crystal & case & functional & remark & transition level above valence band of bixbyite In2O3 (+2/0) [eV] \\
\hline
an O vacancy near the interface of amorphous Al2O3 on bixbyite In2O3(001) & 0.1 Å into the amorphous Al2O3 from interface 1 & HSE06 & one site in one model; a nearby site is lower; a lower state of another sort isn't counted; includes a wider rearrangement of the stack; a lower structure may be missing; this method missed its lab check & 2.51 \\